- (0 0 1)-oriented Sc$_{4}$BBi$_{2}$ surface (space group #139), 7.5 Å film: DFT (LDA) calculated E$_{gap}$ 0.00 eV
- ZrAu3 (space group Pmmn), (100) surface, 7.2 Å film: hybrid DFT (HSE06) calculated E$_{gap}$ 0.00 eV
- cubic boron arsenide, Fe substituting for B, 1 in 27: r2SCAN+rVV10 total magnetic moment per cell 1 μ_B, highest spin moment of any atom 1.316 μ_B
- Ni$_{3}$AuC (space group #221): DFT-PBEsol density of states N(E) averaged over approximately E$_{F}$ ± 0.4 eV 0.905 states/eV per atom, spin polarisation near the Fermi level -8.52 %, highest spin moment of any atom 0.158 μ_B
- (0 0 1)-oriented ordered TiTa$_{0.5}$Nb$_{1.5}$ surface (space group #2), 13.8 Å film: PET-OMat-S (machine-learned potential) E$_{surf}$ 1.89 J m⁻²
- LaNi$_{6}$Cu$_{6}$ (space group #12), neutral Cu-site vacancy (site 3 of 3), 26-atom cell, from the pure elements: DFT (LDA) (remark: doubtful: it includes the strain energy of another functional's geometry) energy of formation 1.37 eV
- Ti5Se4 (space group I4/m), (110) surface, 20.3 Å film: r2SCAN+SOC (remark: doubtful: it includes the strain energy of another functional's geometry) E$_{surf}$ 0.57 J m⁻²
- In$_{2}$Ga$_{5}$As$_{2}$Sb$_{5}$ (space group #44), neutral As-on-Sb antisite defect (next to 4 Ga), 28-atom cell: r2SCANh calculated energy of the lowest unoccupied state relative to the highest occupied state 0.000 eV
- Ag$_{5}$AuCu$_{10}$ (space group #71): PBEsol+D3(BJ) (remark: doubtful: it includes the strain energy of another functional's geometry) mixing energy relative to Au$_{3}$Cu$_{5}$ and Ag$_{3}$Cu$_{5}$ in the Cmmm structure -10.75 meV atom⁻¹
- (10$\bar{1}$0)-oriented Zr$_{3}$RhGa$_{5}$ surface (space group #189), 5.7 Å film: DFT-PBEsol work function φ 3.81 eV
- (0 1 0)-oriented ordered Mg$_{0.2}$Cd$_{0.8}$Se$_{0.4}$Te$_{0.6}$ surface (space group #8), 8.9 Å film: r2SCAN+rVV10 EA 3.85 eV
- LuB$_{2}$C$_{2}$ (space group #127): DFT-PBEsol formation energy per atom -0.44 eV per atom